compound & space group & case & theory & remark & binding energy (positive if they attract) (C_N(-1) + H_i(-1) → C_N–H_i(-2)) [eV] \\
\hline
orthorhombic disilicon dinitride oxide & Cmc21, No. 36 & interstitial H next to N-site C & DFT (r2SCAN) & C_N–H_i(-2) is lower with its parts further apart & -0.61 \\